DFT results

When the reaction O-H* + MoOCl4 → O-MoOCl3* + HCl on Si$_{0.5}$Ge$_{0.5}$(100) with OH on each dimer's Si and H on its Ge, on alternate sides of the row (A = 1.22 nm² per cell) is calculated with HSE06-D3(BJ)//r2SCAN+rVV10 (remark: r2SCAN+rVV10 missed its lab check on barriers; an electron probably moves on adsorption; its electronic state is in doubt; one random arrangement of the alloy), the E$_a$ from the adsorbed state is 0.79 eV. When the reaction Mo(CO)6 → Mo(CO)5* + CO* at a full inhibitor layer of (dimethylamino)dimethyl(octyl)silane (bound by SiMe2(nOct)(NMe2) → SiC12H28N* + ½ H2; 2.6 per nm²) on bare Mo(110) (1.54 nm² cell, gas at 10 Pa) is calculated with transition-state theory on rev-vdW-DF2//r2SCAN+rVV10 (remark: not checked against measurements; from a constrained structure, not a true saddle; other bonds change too; the final products' energy is unknown; the inhibitors move aside, over an unknown barrier; the top may be a constrained point on the way into the layer; with estimated vibrations), the log10(net TOF / s⁻¹) at 150 °C, without competing reactions is -37.9, the log10(net TOF / s⁻¹) at 250 °C, without competing reactions is -31.3 and the log10(net TOF / s⁻¹) at 350 °C, without competing reactions is -26.8.